First-principles data

DFT (r2SCAN) gives the (010) surface of Y2GaAlN4 in Cm (3.5 Å film) (remark: doubtful: it includes the strain energy of another functional's geometry) a surface energy γ of 0.96 J/m².
hybrid DFT (HSE06) gives the (11-20) surface plane of Cd<sub>2</sub>HgSeTe<sub>2</sub> in #156 (6.7 Å thin film) a computed energy band gap of 1.94 eV.